Simulation summary

MgZnO₂ (space group P3m1, #156), neutral O-site vacancy (V_O) (next to 3 Mg and 1 Zn), 36-atom cell by DFT-PBEsol → average outward movement of the atoms coordinating the defect site -0.065 Å, max. displacement of host atoms 0.304 Å
InGaPSb (space group R3m, #160), neutral antisite P on the Sb sublattice (P_Sb), 28-atom cell, from the pure elements by PET-OMat-S (machine-learned potential) → E_f -0.63 eV
Hf₃NbC₄ (space group R-3m, #166), neutral Nb-site vacancy (V_Nb), 32-atom cell by DFT-r2SCAN → electronic DOS in a window of about ±0.4 eV centered on the Fermi energy 0.243 states/eV per atom
Zr₂AlN₃ (001) surface (space group I4/mmm, #139), 13.3 Å film by PET-OMat-S (machine-learned potential) → γ_surf 1.18 J m-2
AuAg (space group P-6m2), (11-20) surface, 5.9 Å film by DFT-PBE (remark: doubtful) → electronic DOS in a window of about ±0.2 eV centered on the Fermi energy 0.411 states/eV per atom
GeSiO₄ (space group Cmmm, #65), F-for-O substitution (F_O) (next to 2 Ge and 1 Si), 1 in 16 by DFT-PBE → substitution energy E_sub 1.96 eV
CuAl₄ (001) surface (space group C2/m, #12), 17.8 Å film by PBE+D3 → work function 4.45 eV
2H-NbS2 (space group P63/mmc), sheet, 1 layer by PBE+D3(BJ) → average distance from each atom to its closest neighbor 2.471 Å, vertical distance between the top and bottom atoms 3.133 Å, lattice parameter a 3.310 Å